Computed values

* orthorhombic Ta3W5 (space group Cmmm): PET-OMat-S (machine-learned potential) Hill shear modulus 84.96 GPa, E_Hill 229.2 GPa, Poisson's ratio (Voigt–Reuss–Hill average) 0.349, speed of sound (longitudinal, polycrystalline) 4.505 km s⁻¹, transverse sound velocity vt of the polycrystalline aggregate 2.171 km s⁻¹, ΘD (elastic) 283.5 K
* BaAuSi3 (space group I4mm): MACE-MPA-0 (machine-learned potential) Hill shear modulus 36.32 GPa, E_Hill 93.37 GPa, elastic stiffness c11 110.7 GPa, elastic stiffness c12 52.21 GPa, elastic stiffness c13 48.47 GPa, elastic stiffness c33 135.0 GPa
* tetragonal Ti3RhZn2 (space group P4mm): PET-OMat-S (machine-learned potential) Hill shear modulus 43.45 GPa, E_Hill 116.3 GPa, elastic stiffness c11 143.9 GPa, elastic stiffness c12 115.7 GPa, elastic stiffness c13 107.1 GPa, elastic stiffness c33 132.0 GPa
* hexagonal Y3AgAl3Ge2 (space group P-62m): PET-MAD-S 1.6 (machine-learned potential) Hill shear modulus 43.24 GPa, E_Hill 109.4 GPa, elastic stiffness c11 119.5 GPa, elastic stiffness c12 58.11 GPa, elastic stiffness c13 49.51 GPa, elastic stiffness c33 146.9 GPa
* orthorhombic Ti4NiPd (space group Cmmm): EAM (force field) Hill shear modulus 27.63 GPa, E_Hill 77.25 GPa, Poisson's ratio (Voigt–Reuss–Hill average) 0.398, speed of sound (longitudinal, polycrystalline) 5.210 km s⁻¹, transverse sound velocity vt of the polycrystalline aggregate 2.143 km s⁻¹, ΘD (elastic) 284.2 K
* Sc2In3Ga3N8 (space group P3m1): PET-OMAD-S (machine-learned potential) Hill shear modulus 59.61 GPa, E_Hill 157.6 GPa, elastic stiffness c11 231.9 GPa, elastic stiffness c12 109.4 GPa, elastic stiffness c13 100.0 GPa, elastic stiffness c33 247.8 GPa
* monoclinic ordered Ga0.5Al0.5As (space group P2/m): DFT (PBEsol) Hill shear modulus 35.98 GPa, E_Hill 91.06 GPa, Poisson's ratio (Voigt–Reuss–Hill average) 0.266, calculated Vickers hardness (empirical relation) 5.432 GPa, speed of sound (longitudinal, polycrystalline) 5.076 km s⁻¹, transverse sound velocity vt of the polycrystalline aggregate 2.868 km s⁻¹
* tetragonal V3Ta2MoC6 (space group P4mm): SevenNet-0 (machine-learned potential) Hill shear modulus 58.68 GPa, E_Hill 165.6 GPa, elastic stiffness c11 394.5 GPa, elastic stiffness c12 305.5 GPa, elastic stiffness c13 248.2 GPa, elastic stiffness c33 410.4 GPa